Relaxed structures from a DFT study of Si on Al's site in Al2SbAs (P-4m2)

They can include metastable forms and reference structures, such as a clean host or a free molecule. Learned potentials proposed many of the starting structures, and made any amorphous part.

A periodic cell (Al23As12Sb12Si, charge +1), relaxed in r2SCAN+rVV10:
48
Lattice="-4.1789 -8.3578 -5.9181 4.1789 -8.3578 5.9181 -8.3578 4.1789 5.9181" pbc="T T T"
Sb -4.173 -8.341 -5.88
As -6.192 -6.27 -2.987
As -2.151 -6.272 -2.993
Al -2.106 -12.569 -1.596
Al -6.237 -8.385 -1.609
Al -2.123 -8.388 -1.61
Al -6.227 -4.158 -1.606
Al -2.12 -4.155 -1.604
Sb 0.006 -12.555 0.041
Sb -4.184 -12.527 0.004
Sb -4.178 -8.36 0.016
Sb -8.337 -4.204 -0.019
Sb -4.177 -4.183 0.028
Si 0.003 -14.627 1.568
Al -4.174 -10.448 1.603
Al 0.003 -10.424 1.628
Al -8.353 -6.284 1.586
Al -4.189 -6.278 1.616
Al -0.013 -6.269 1.582
Al -8.369 -2.098 1.555
Al -4.202 -2.086 1.604
Al -0.011 -2.112 1.627
As -6.272 -10.444 2.95
As -2.087 -10.436 2.967
As -10.435 -6.299 2.96
As -6.286 -6.282 2.974
As -2.089 -6.27 2.958
As -6.302 -2.091 2.958
As -2.104 -2.104 2.959
Al -6.251 -12.514 4.315
Al -6.25 -8.377 4.32
Al -2.087 -8.347 4.322
Al 2.074 -8.321 4.323
Al -6.273 -4.181 4.312
Al -2.096 -4.189 4.319
Al -6.272 0.001 4.307
Sb -0.004 -8.356 5.931
Sb -4.173 -8.345 5.925
Sb -8.37 -4.184 5.895
Sb -4.184 -4.179 5.912
Sb -8.366 0.004 5.896
Sb -4.168 0.009 5.885
Al -4.165 -6.255 7.513
Al 0.011 -6.258 7.501
Al -4.169 -2.081 7.484
As -2.079 -6.256 8.89
As -6.249 -6.241 8.889
As -6.262 -2.086 8.85

A periodic cell (Al23As12Sb12Si, charge -1), relaxed in r2SCAN+rVV10 with forces of up to 0.11 eV/Å left:
48
Lattice="-4.1789 -8.3578 -5.9181 4.1789 -8.3578 5.9181 -8.3578 4.1789 5.9181" pbc="T T T"
As -6.48 -6.28 -3.032
Al -2.076 -12.558 -1.569
Al -6.311 -8.328 -1.645
Al -2.032 -8.325 -1.623
Al -6.315 -4.215 -1.645
Al -2.04 -4.216 -1.623
Sb -4.18 -8.338 -0.072
Sb -4.181 -4.2 -0.071
Sb -8.353 -8.353 0.006
Sb -8.353 -4.165 -0.003
Sb 0.004 -16.617 0.055
Sb 0.009 -12.626 0.05
Al -4.206 -10.432 1.543
Al -4.105 -2.104 1.548
Al -0.027 -10.49 1.612
Al -8.343 -6.254 1.594
Al -4.191 -6.265 1.561
Al -0.001 -6.268 1.586
Al -8.199 -2.079 1.606
Al 0.05 -2.046 1.608
Si -0.002 -14.621 1.774
As -2.134 -10.457 2.935
As -6.276 -10.445 2.946
As -2.1 -6.265 2.941
As -10.226 -2.09 2.913
As -2.044 -2.083 2.941
As 2.038 -10.457 2.992
As -10.41 -6.262 2.991
As -6.258 -6.268 2.974
As 2.087 -6.263 2.963
As -6.128 -2.094 2.956
Al -6.292 -12.51 4.336
Al -6.275 -8.383 4.336
Al -2.106 -8.362 4.297
Al 2.096 -8.331 4.344
Al -6.243 -4.171 4.317
Al -2.094 -4.172 4.307
Al -6.26 -0.009 4.316
Sb -4.172 -8.356 5.918
Sb -0.022 -8.349 5.898
Sb -8.337 -4.207 5.929
Sb -4.173 -4.195 5.931
Sb -0.021 -4.201 5.915
Sb -8.341 0.024 5.931
Al -4.261 -6.283 7.533
Al -0.178 -6.283 7.529
Al -4.188 -2.093 7.504
As -2.223 -6.268 8.918

A periodic cell (Al23As12Sb12Si, charge -1, atomic moments summing to 0.6 μB), relaxed in r2SCAN+rVV10 with forces of up to 0.17 eV/Å left:
48
Lattice="-4.1789 -8.3578 -5.9181 4.1789 -8.3578 5.9181 -8.3578 4.1789 5.9181" pbc="T T T"
Sb -4.165 -8.341 -5.884
As -6.311 -6.269 -2.984
Al -2.084 -12.555 -1.591
Al -6.278 -8.361 -1.635
Al -2.096 -8.352 -1.633
Al -6.284 -4.184 -1.627
Al -2.1 -4.176 -1.632
Sb 0.016 -12.56 0.045
Sb -8.35 -8.355 -0.006
Sb -4.187 -8.355 -0.021
Sb -0.01 -8.359 -0.015
Sb -8.35 -4.177 0.006
Sb -4.189 -4.186 -0.019
Si 0.01 -14.635 1.629
Al -4.191 -10.441 1.585
Al -0.015 -10.434 1.615
Al -8.346 -6.273 1.598
Al -4.186 -6.272 1.587
Al -0.013 -6.268 1.585
Al -8.299 -2.089 1.604
Al -4.153 -2.096 1.583
Al 0.025 -2.102 1.612
As -2.092 -6.27 2.949
As -10.393 -2.085 2.934
As -2.071 -2.1 2.948
As -6.276 -10.447 2.957
As -2.109 -10.444 2.957
As 2.071 -10.421 2.967
As -10.425 -6.288 2.969
As -6.265 -6.276 2.968
As 2.083 -6.265 2.954
As -6.215 -2.094 2.962
Al -6.263 -12.528 4.322
Al -6.261 -8.369 4.326
Al -2.088 -8.352 4.306
Al 2.084 -8.334 4.327
Al -6.261 -4.18 4.317
Al -2.082 -4.184 4.303
Al -6.266 -0.005 4.315
Sb -4.17 -8.358 5.924
Sb -0.007 -8.35 5.926
Sb -4.169 -4.178 5.918
Sb -0.003 -4.185 5.924
Sb -8.367 0 5.902
Al -4.212 -6.265 7.518
Al -0.059 -6.266 7.532
Al -4.186 -2.083 7.514
As -2.137 -6.267 8.891

A periodic cell (Al23As12Sb12Si, atomic moments summing to 0.3 μB), relaxed in r2SCAN+rVV10 with forces of up to 0.13 eV/Å left:
48
Lattice="-4.1789 -8.3578 -5.9181 4.1789 -8.3578 5.9181 -8.3578 4.1789 5.9181" pbc="T T T"
Sb -4.178 -8.326 -5.876
As -6.258 -6.275 -3.009
Al -2.101 -12.571 -1.585
Al -6.257 -8.368 -1.62
Al -2.11 -8.369 -1.613
Al -6.253 -4.178 -1.622
Al -2.112 -4.174 -1.613
Sb 0.004 -12.572 0.046
Sb -4.186 -8.352 0.001
Sb -0.01 -8.368 -0.015
Sb -8.344 -4.191 -0.016
Sb -4.186 -4.187 0.004
Sb -0.011 -4.171 -0.015
Si -0.004 -14.628 1.606
Al -4.192 -10.445 1.59
Al -0.017 -10.441 1.629
Al -8.357 -6.274 1.594
Al -4.194 -6.271 1.611
Al -0.014 -6.269 1.585
Al -8.332 -2.092 1.571
Al -4.176 -2.091 1.594
Al 0.008 -2.097 1.629
As -6.283 -10.446 2.947
As -10.456 -2.096 2.915
As -2.111 -10.443 2.959
As 2.076 -10.426 2.985
As -10.429 -6.291 2.98
As -6.285 -6.279 2.98
As -2.094 -6.268 2.955
As -6.261 -2.091 2.955
As -2.089 -2.099 2.955
Al -6.268 -12.51 4.32
Al -6.26 -8.383 4.323
Al -2.098 -8.352 4.312
Al 2.071 -8.317 4.33
Al -6.269 -4.177 4.311
Al -2.099 -4.184 4.314
Al -6.277 -0.003 4.31
Sb -0.016 -8.352 5.925
Sb -4.178 -8.348 5.924
Sb -4.186 -4.186 5.918
Sb -0.014 -4.182 5.923
Sb -4.176 0.009 5.897
Al -4.206 -6.263 7.526
Al -0.046 -6.267 7.519
Al -4.183 -2.086 7.491
As -2.128 -6.258 8.902
As -6.269 -2.084 8.861

A periodic cell (Al23As12Sb12Si, charge -1), relaxed in r2SCAN+rVV10 with forces of up to 0.15 eV/Å left:
48
Lattice="-4.1789 -8.3578 -5.9181 4.1789 -8.3578 5.9181 -8.3578 4.1789 5.9181" pbc="T T T"
Si -4.181 -7.396 -3.548
As -6.276 -6.25 -2.957
Al -1.983 -12.51 -1.562
Al -2.156 -8.356 -1.627
Al -6.188 -8.346 -1.602
Al -6.234 -4.144 -1.616
Al -2.099 -4.14 -1.61
Sb -4.146 -12.492 -0.018
Sb -8.334 -8.354 -0.024
Sb -0.032 -8.385 -0.021
Sb -8.341 -4.182 -0.026
Sb -4.173 -4.175 0.014
Sb -0.018 -4.169 0.004
Sb -0.002 -12.776 0.112
Sb -4.161 -8.333 0.077
Al 0.006 -10.545 1.48
Al -8.358 -2.072 1.548
Al -4.175 -10.436 1.625
Al -8.352 -6.271 1.582
Al 0 -6.284 1.561
Al -4.178 -6.248 1.641
Al -4.19 -2.075 1.598
Al 0.001 -2.046 1.608
As -2.057 -10.429 2.942
As -10.427 -6.275 2.949
As -6.275 -10.406 2.961
As -6.281 -6.241 2.975
As -2.069 -6.243 2.968
As -10.436 -2.073 2.951
As -6.286 -2.061 2.953
As -2.103 -2.078 2.961
Al -6.259 -12.491 4.305
Al -2.094 -8.345 4.301
Al 2.054 -8.324 4.276
Al -6.292 -4.151 4.323
Al -2.071 -4.157 4.328
Al -6.275 0.026 4.331
Al -6.378 -8.317 4.368
Sb -4.198 -8.337 5.879
Sb -0.01 -8.346 5.914
Sb -4.176 -4.164 5.907
Al -4.179 -6.261 7.497
Al -0.004 -6.235 7.478
Al -4.184 -2.074 7.504
As -6.277 -6.245 8.848
As -2.088 -6.239 8.871
As -6.277 -2.054 8.86
Sb -4.2 -4.177 11.787

A periodic cell (Al47As24Sb24Si, atomic moments summing to 0.3 μB), relaxed in r2SCAN+rVV10:
96
Lattice="0 8.3578 11.8363 8.3578 -12.5367 0 8.3578 12.5367 0" pbc="T T T"
Sb 8.355 -12.497 0.016
Sb 8.357 -8.4 0.024
Sb 4.18 -4.18 0.001
Sb 8.357 -4.206 0.002
Sb 12.541 -4.179 0.003
Sb 4.186 -0.002 0
Sb 8.362 -0.012 0.003
Sb 4.188 4.185 0
Sb 8.356 4.193 0.007
Sb 12.531 4.185 0.001
Sb 8.36 8.387 0.006
Si 8.353 -10.452 1.593
Al 8.361 -6.281 1.623
Al 4.188 -2.093 1.593
Al 8.362 -2.107 1.597
Al 12.538 -2.091 1.595
Al 4.196 2.093 1.581
Al 8.361 2.088 1.588
Al 12.522 2.088 1.578
Al 4.189 6.269 1.598
Al 8.36 6.287 1.601
Al 12.533 6.271 1.597
Al 8.363 10.462 1.623
As 2.068 2.094 2.934
As 14.643 2.088 2.943
As 6.264 -6.268 2.964
As 10.457 -6.263 2.964
As 6.27 -2.091 2.963
As 10.45 -2.092 2.962
As 6.274 2.086 2.963
As 10.447 2.091 2.963
As 6.271 6.266 2.967
As 10.448 6.269 2.966
As 6.266 10.44 2.965
As 10.458 10.445 2.964
Al 6.272 -4.177 4.326
Al 10.448 -4.177 4.326
Al 2.089 -0.01 4.316
Al 6.276 -0.003 4.321
Al 10.45 -0.002 4.316
Al 14.639 -0.017 4.32
Al 2.094 4.193 4.318
Al 6.27 4.175 4.323
Al 10.449 4.179 4.325
Al 14.64 4.19 4.325
Al 6.274 8.35 4.329
Al 10.451 8.353 4.326
Sb 8.359 -4.181 5.927
Sb 4.179 0.015 5.916
Sb 8.362 0.004 5.922
Sb 12.541 0.012 5.91
Sb 0.008 4.188 5.924
Sb 4.177 4.171 5.924
Sb 8.359 4.174 5.925
Sb 12.543 4.174 5.919
Sb 4.179 8.349 5.921
Sb 8.361 8.356 5.924
Sb 12.54 8.357 5.922
Sb 8.363 12.541 5.92
Al 8.362 -6.263 7.528
Al 8.36 -2.088 7.509
Al 4.183 2.09 7.529
Al 8.361 2.086 7.523
Al 12.541 2.087 7.525
Al 4.178 6.262 7.525
Al 8.36 6.265 7.516
Al 12.544 6.268 7.519
Al 4.193 10.45 7.501
Al 8.362 10.446 7.512
Al 12.529 10.453 7.505
Al 8.363 14.632 7.512
As 6.267 -2.088 8.868
As 10.453 -2.087 8.867
As 6.276 2.083 8.897
As 10.444 2.082 8.899
As 2.086 6.273 8.9
As 6.271 6.268 8.882
As 10.449 6.261 8.881
As 14.632 6.265 8.894
As 6.272 10.45 8.876
As 10.447 10.447 8.881
As 6.275 14.627 8.88
As 10.445 14.625 8.883
Al 6.258 -0.023 10.238
Al 10.466 -0.025 10.241
Al 2.093 4.175 10.241
Al 6.268 4.179 10.237
Al 10.452 4.177 10.244
Al 14.631 4.175 10.241
Al 2.106 8.383 10.237
Al 6.28 8.359 10.233
Al 10.447 8.352 10.233
Al 14.616 8.375 10.229
Al 6.277 12.537 10.232
Al 10.44 12.537 10.238
Sb 12.537 8.354 11.834

A periodic cell (Al47As24Sb24Si, charge +1), relaxed in r2SCAN+rVV10:
96
Lattice="0 8.3578 11.8363 8.3578 -12.5367 0 8.3578 12.5367 0" pbc="T T T"
Sb 8.358 -12.513 0.024
Sb 8.356 -8.374 0.03
Sb 4.177 -4.182 -0.001
Sb 12.534 -4.18 -0.001
Sb 4.183 -0.008 0
Sb 12.529 -0.007 0.002
Sb 4.184 4.19 0.001
Sb 8.357 4.19 0.007
Sb 12.528 4.19 0.001
Sb 8.355 8.383 0.002
Si 8.361 -10.446 1.563
Al 8.361 -6.265 1.633
Al 4.184 -2.098 1.593
Al 8.36 -2.106 1.588
Al 12.534 -2.096 1.595
Al 4.179 2.09 1.564
Al 8.36 2.087 1.584
Al 12.542 2.09 1.566
Al 4.188 6.274 1.598
Al 8.36 6.283 1.597
Al 12.533 6.273 1.599
Al 8.359 10.446 1.628
As 2.023 2.088 2.927
As 14.695 2.088 2.929
As 6.263 -6.262 2.965
As 10.456 -6.262 2.966
As 6.27 -2.093 2.954
As 10.446 -2.092 2.956
As 6.256 2.091 2.959
As 10.462 2.09 2.959
As 6.271 6.267 2.962
As 10.447 6.267 2.963
As 6.263 10.435 2.963
As 10.453 10.435 2.962
Al 6.267 -4.171 4.327
Al 10.445 -4.171 4.327
Al 2.059 -0.026 4.319
Al 6.267 -0.004 4.311
Al 10.445 -0.003 4.314
Al 14.653 -0.025 4.321
Al 2.063 4.198 4.325
Al 6.268 4.179 4.323
Al 10.448 4.179 4.323
Al 14.652 4.198 4.326
Al 6.269 8.345 4.331
Al 10.444 8.346 4.331
Sb 8.354 -4.177 5.921
Sb 4.168 0.015 5.895
Sb 8.354 0.006 5.91
Sb 12.542 0.014 5.897
Sb 4.168 4.166 5.911
Sb 8.357 4.176 5.918
Sb 12.545 4.168 5.912
Sb 4.174 8.354 5.918
Sb 8.355 8.354 5.925
Sb 12.536 8.354 5.918
Sb 8.355 12.534 5.937
Sb 8.356 16.723 5.94
Al 8.361 -6.254 7.524
Al 8.36 -2.083 7.499
Al 4.182 2.082 7.518
Al 8.36 2.086 7.509
Al 12.539 2.083 7.517
Al 4.171 6.266 7.51
Al 8.36 6.261 7.513
Al 12.551 6.267 7.511
Al 8.361 10.438 7.52
Al 4.198 10.453 7.493
Al 12.523 10.453 7.493
Al 8.361 14.628 7.523
As 6.264 -2.084 8.86
As 10.453 -2.082 8.859
As 6.279 2.075 8.887
As 10.439 2.076 8.887
As 2.083 6.279 8.895
As 6.264 6.257 8.874
As 10.454 6.257 8.873
As 14.636 6.28 8.894
As 6.269 10.446 8.879
As 10.45 10.447 8.88
As 6.268 14.628 8.882
As 10.45 14.627 8.882
Al 6.248 -0.021 10.239
Al 10.467 -0.02 10.239
Al 2.088 4.18 10.244
Al 6.266 4.171 10.239
Al 10.448 4.172 10.239
Al 14.626 4.181 10.244
Al 2.113 8.383 10.234
Al 6.272 8.351 10.232
Al 10.444 8.351 10.231
Al 14.603 8.383 10.236
Al 6.278 12.535 10.238
Al 10.438 12.535 10.239
Sb 8.356 4.15 11.832
Sb 8.357 8.345 11.833

A periodic cell (Al23As12Sb12Si, charge +1), relaxed in HSE06:
48
Lattice="-4.1789 -8.3578 -5.9181 4.1789 -8.3578 5.9181 -8.3578 4.1789 5.9181" pbc="T T T"
Sb -4.172 -8.332 -5.88
As -6.193 -6.27 -2.991
As -2.152 -6.272 -2.995
Al -2.106 -12.567 -1.593
Al -6.237 -8.383 -1.603
Al -2.121 -8.388 -1.605
Al -6.228 -4.158 -1.601
Al -2.12 -4.155 -1.599
Sb 0.003 -12.563 0.044
Sb -4.183 -12.528 0.002
Sb -4.178 -8.361 0.016
Sb -8.338 -4.201 -0.019
Sb -4.178 -4.181 0.026
Al -8.365 -2.097 1.55
Si 0.003 -14.627 1.569
Al -4.174 -10.448 1.599
Al 0.002 -10.425 1.621
Al -8.354 -6.283 1.583
Al -4.187 -6.277 1.61
Al -0.012 -6.268 1.578
Al -4.199 -2.086 1.601
Al -0.01 -2.111 1.618
As -6.271 -10.444 2.953
As -2.086 -10.437 2.967
As -10.438 -6.296 2.96
As -6.285 -6.283 2.973
As -2.088 -6.271 2.958
As -6.299 -2.092 2.958
As -2.1 -2.103 2.96
Al -6.248 -12.515 4.318
Al -6.251 -8.377 4.326
Al -2.086 -8.347 4.326
Al 2.073 -8.323 4.327
Al -6.274 -4.183 4.316
Al -2.096 -4.189 4.323
Al -6.271 0.001 4.311
Sb -0.002 -8.357 5.93
Sb -4.173 -8.346 5.925
Sb -8.372 -4.183 5.896
Sb -4.185 -4.178 5.911
Sb -8.366 0.004 5.895
Sb -4.169 0.008 5.887
Al -4.167 -6.254 7.51
Al 0.008 -6.258 7.493
Al -4.171 -2.083 7.484
As -2.08 -6.256 8.889
As -6.252 -6.243 8.89
As -6.263 -2.086 8.855

A periodic cell (Al23As12Sb12Si, net moment 1 μB), relaxed in HSE06:
48
Lattice="-4.1789 -8.3578 -5.9181 4.1789 -8.3578 5.9181 -8.3578 4.1789 5.9181" pbc="T T T"
Sb -4.178 -8.314 -5.876
As -6.269 -6.274 -3.01
As -2.076 -10.466 -2.941
Al -2.102 -12.568 -1.581
Al -6.261 -8.367 -1.616
Al -2.107 -8.366 -1.611
Al -6.256 -4.179 -1.616
Al -2.108 -4.176 -1.61
Sb 0.001 -12.581 0.047
Sb -4.186 -8.354 -0.003
Sb -0.014 -8.368 -0.014
Sb -8.346 -4.191 -0.016
Sb -4.185 -4.185 0.001
Sb -0.011 -4.171 -0.015
Si -0.003 -14.628 1.617
Al -4.19 -10.446 1.585
Al -0.019 -10.444 1.621
Al -8.357 -6.273 1.59
Al -4.192 -6.271 1.6
Al -0.013 -6.269 1.581
Al -8.322 -2.092 1.57
Al -4.169 -2.089 1.588
Al 0.007 -2.093 1.617
As -6.281 -10.445 2.95
As -10.442 -2.094 2.913
As -2.11 -10.443 2.961
As 2.07 -10.43 2.983
As -6.282 -6.279 2.977
As -2.095 -6.269 2.955
As -6.251 -2.092 2.955
As -2.083 -2.099 2.957
Al -6.268 -12.512 4.325
Al -6.262 -8.382 4.329
Al -2.098 -8.351 4.32
Al 2.074 -8.321 4.335
Al -6.272 -4.177 4.316
Al -2.1 -4.185 4.32
Al -6.276 -0.003 4.312
Sb -0.015 -8.352 5.922
Sb -4.18 -8.348 5.926
Sb -4.189 -4.187 5.918
Sb -0.015 -4.184 5.923
Sb -4.176 0.01 5.897
Al -4.21 -6.264 7.525
Al -0.052 -6.268 7.513
Al -4.184 -2.086 7.488
As -2.132 -6.259 8.901
As -6.269 -2.084 8.866

A periodic cell (Al23As12Sb12Si, charge -1), relaxed in HSE06:
48
Lattice="-4.1789 -8.3578 -5.9181 4.1789 -8.3578 5.9181 -8.3578 4.1789 5.9181" pbc="T T T"
Si -4.18 -6.265 -4.139
As -6.479 -6.282 -3.042
Al -6.317 -4.222 -1.655
Al -2.073 -12.562 -1.564
Al -6.31 -8.33 -1.649
Al -2.036 -8.318 -1.621
Al -2.041 -4.217 -1.623
Sb -4.184 -8.331 -0.069
Sb -4.183 -4.205 -0.076
Sb -8.35 -8.351 0.01
Sb -8.347 -4.164 0.002
Sb 0.001 -16.612 0.065
Sb 0.007 -12.636 0.061
Al -4.207 -10.431 1.535
Al -4.096 -2.108 1.536
Al -0.028 -10.491 1.609
Al -8.341 -6.254 1.599
Al -4.192 -6.264 1.562
Al 0.003 -6.269 1.588
Al -8.188 -2.08 1.602
Al 0.061 -2.046 1.61
As -2.138 -10.458 2.93
As -6.275 -10.443 2.942
As -2.099 -6.265 2.934
As -10.225 -2.088 2.911
As -2.042 -2.086 2.933
As 2.034 -10.449 2.997
As -10.404 -6.264 3
As -6.258 -6.275 2.977
As 2.091 -6.266 2.966
As -6.118 -2.094 2.952
Al -6.292 -12.502 4.346
Al -6.277 -8.387 4.341
Al -2.105 -8.362 4.29
Al -6.247 -4.173 4.315
Al -2.092 -4.172 4.299
Al -6.26 -0.009 4.318
Al 2.095 -8.327 4.354
Sb -4.17 -8.361 5.916
Sb -0.03 -8.346 5.902
Sb -8.338 -4.204 5.932
Sb -4.171 -4.193 5.927
Sb -0.022 -4.199 5.911
Sb -8.341 0.021 5.935
Al -4.272 -6.283 7.527
Al -0.191 -6.279 7.526
Al -4.19 -2.093 7.504
As -2.233 -6.261 8.921

A periodic cell (Al23As12Sb12Si, charge +1), relaxed in DD-RSH-CAM:
48
Lattice="-4.1789 -8.3578 -5.9181 4.1789 -8.3578 5.9181 -8.3578 4.1789 5.9181" pbc="T T T"
Sb -4.172 -8.341 -5.881
As -6.193 -6.271 -2.986
As -2.152 -6.272 -2.992
Al -2.105 -12.569 -1.588
Al -6.237 -8.384 -1.6
Al -2.122 -8.388 -1.602
Al -6.227 -4.159 -1.597
Al -2.12 -4.155 -1.596
Sb 0.006 -12.555 0.04
Sb -4.183 -12.527 0.002
Sb -4.178 -8.36 0.015
Sb -8.337 -4.204 -0.019
Sb -4.177 -4.183 0.027
Al -8.37 -2.098 1.547
Si 0.002 -14.626 1.56
Al -4.173 -10.448 1.594
Al 0.002 -10.425 1.62
Al -8.353 -6.285 1.579
Al -4.188 -6.278 1.607
Al -0.014 -6.269 1.574
Al -4.202 -2.086 1.596
Al -0.011 -2.113 1.619
As -6.271 -10.445 2.95
As -2.087 -10.435 2.969
As -10.436 -6.299 2.961
As -6.285 -6.281 2.974
As -2.089 -6.271 2.958
As -6.301 -2.092 2.958
As -2.104 -2.104 2.961
Al -6.25 -12.514 4.323
Al -6.251 -8.377 4.327
Al -2.088 -8.346 4.33
Al 2.075 -8.321 4.331
Al -6.272 -4.181 4.32
Al -2.095 -4.189 4.327
Al -6.272 0.001 4.314
Sb -0.004 -8.356 5.93
Sb -4.175 -8.345 5.924
Sb -8.37 -4.184 5.895
Sb -4.184 -4.179 5.912
Sb -8.366 0.004 5.895
Sb -4.17 0.009 5.885
Al -4.165 -6.255 7.507
Al 0.012 -6.258 7.491
Al -4.17 -2.081 7.477
As -2.077 -6.255 8.89
As -6.25 -6.241 8.89
As -6.262 -2.086 8.851

A periodic cell (Al23As12Sb12Si, net moment 1 μB), relaxed in DD-RSH-CAM:
48
Lattice="-4.1789 -8.3578 -5.9181 4.1789 -8.3578 5.9181 -8.3578 4.1789 5.9181" pbc="T T T"
Sb -4.178 -8.326 -5.876
As -6.258 -6.275 -3.008
Al -2.1 -12.571 -1.577
Al -6.258 -8.368 -1.611
Al -2.109 -8.369 -1.605
Al -6.253 -4.178 -1.614
Al -2.112 -4.175 -1.606
Sb 0.005 -12.572 0.045
Sb -4.186 -8.352 0
Sb -8.345 -4.191 -0.015
Sb -4.186 -4.187 0.003
Sb -0.011 -4.17 -0.016
Si -0.005 -14.628 1.598
Al -4.191 -10.445 1.581
Al -0.017 -10.441 1.621
Al -8.357 -6.275 1.587
Al -4.194 -6.271 1.601
Al -0.015 -6.268 1.577
Al -8.333 -2.092 1.564
Al -4.175 -2.091 1.586
Al 0.007 -2.098 1.621
As -6.282 -10.446 2.947
As -10.457 -2.096 2.915
As -2.111 -10.442 2.961
As 2.075 -10.426 2.986
As -10.43 -6.291 2.981
As -6.284 -6.279 2.98
As -2.095 -6.268 2.956
As -6.261 -2.092 2.955
As -2.089 -2.099 2.957
Al -6.267 -12.51 4.329
Al -6.26 -8.383 4.329
Al -2.098 -8.351 4.321
Al 2.072 -8.317 4.339
Al -6.268 -4.177 4.32
Al -2.098 -4.184 4.322
Al -6.277 -0.003 4.316
Sb -0.016 -8.353 5.923
Sb -4.18 -8.347 5.924
Sb -8.367 -4.19 5.903
Sb -4.186 -4.187 5.919
Sb -0.013 -4.182 5.922
Sb -4.178 0.009 5.896
Al -4.206 -6.263 7.52
Al -0.045 -6.266 7.51
Al -4.184 -2.086 7.483
As -2.127 -6.257 8.902
As -6.27 -2.084 8.861

A periodic cell (Al23As12Sb12Si, charge -1), relaxed in DD-RSH-CAM:
48
Lattice="-4.1789 -8.3578 -5.9181 4.1789 -8.3578 5.9181 -8.3578 4.1789 5.9181" pbc="T T T"
As -6.467 -6.282 -3.042
Al -6.308 -8.331 -1.65
Al -6.315 -4.22 -1.656
Al -2.073 -12.563 -1.563
Al -2.039 -8.319 -1.622
Al -2.044 -4.216 -1.624
Sb -4.185 -8.33 -0.067
Sb -4.184 -4.206 -0.075
Sb -8.349 -8.35 0.008
Sb -8.347 -4.165 0.001
Sb 0.001 -16.615 0.067
Sb 0.009 -12.633 0.064
Al -4.208 -10.431 1.536
Al -4.098 -2.108 1.537
Al -0.028 -10.488 1.611
Al -8.341 -6.255 1.6
Al -4.193 -6.265 1.565
Al 0.003 -6.269 1.589
Al -8.195 -2.08 1.602
Al 0.062 -2.049 1.612
Si -0.001 -14.622 1.77
As -2.139 -10.457 2.93
As -6.276 -10.443 2.942
As -2.099 -6.265 2.935
As -10.237 -2.089 2.91
As -2.043 -2.086 2.933
As 2.034 -10.447 2.998
As -10.403 -6.266 3.002
As -6.258 -6.275 2.979
As 2.091 -6.265 2.966
As -6.123 -2.095 2.95
Al -6.291 -12.501 4.345
Al -6.276 -8.388 4.34
Al -2.105 -8.362 4.289
Al -6.246 -4.173 4.314
Al -2.093 -4.172 4.297
Al -6.259 -0.01 4.316
Al 2.095 -8.326 4.354
Sb -4.17 -8.36 5.917
Sb -0.03 -8.345 5.903
Sb -8.339 -4.204 5.93
Sb -4.171 -4.194 5.928
Sb -0.021 -4.199 5.912
Sb -8.342 0.02 5.933
Al -4.271 -6.282 7.53
Al -0.185 -6.278 7.527
Al -4.19 -2.093 7.504
As -2.229 -6.261 8.922
